{"compound": "dithionitronium hexafluoroarsenate", "space_group": "C2/m, no. 12", "method": "rev-vdW-DF2", "crystallographic density Dx [g cm⁻³]": 2.78, "energy relative to the most stable decomposition products [meV/atom]": 65, "experiment": "density = 2.66 g/cm³ (monoclinic, single crystal, 293 K, X-ray density, X-ray diffraction)"}
{"compound": "Zn4OF6", "space_group": "P42/nmc, no. 137", "method": "r2SCAN", "crystallographic density Dx [g cm⁻³]": 5.45, "energy relative to the most stable decomposition products [meV/atom]": 41, "crystal binding energy relative to isolated atoms [eV per atom]": 3.65}